Q: What does LAK give for MgCu2SiS2Se2 [Fmm2]?
A: The calculated band gap is 1.9 eV.

Q: What does HSEsol give for the MgCrO3(0001) surface [R-3, #148] (9.1 Å film) (remark: doubtful)?
A: The calculated band gap is 0.9 eV.